Computed values

crystal  symmetry  system  theory  lattice thermal conductivity along the most conductive direction at room temperature (BTE, r2SCAN) [W/(m·K)]  average LTC at room temperature excluding isotope scattering, from r2SCAN Boltzmann transport calculations [W/(m·K)]  relative weight of four-phonon processes in the scattering of heat-conducting phonons at room temperature (r2SCAN Boltzmann transport) [%]  Λ50 at room temperature (phonon BTE, r2SCAN) [nm]  κ_lat along the a axis at room temperature from the phonon Boltzmann equation in r2SCAN [W/(m·K)]  phonon thermal conductivity along b at room temperature from r²SCAN Boltzmann transport calculations [W/(m·K)]
Ag₂CdSiTe₄  I4̄2m  temperature: 300  r²SCAN+rVV10  0.86  0.79  28.3  17.6  0.86  0.86